Computed values

Mg2Ir2Si in C2/m by OFR2 => average DOS within approximately ±0.4 eV of the Fermi level 0.422 states/eV per atom
L12 Ni3Ge, point defect Pt_Ge, 1 out of 8 by r²SCAN => substitution energy E_sub 1.57 eV